Calculated properties

Al3Sc in Pm-3m, L12 structure, in compression along [110], other stresses relaxed by r²SCAN (remark: past the first instability in r2SCAN) -> d(Al–Al) of the most stretched bond at a compressive strain of 30% 2.982 angstrom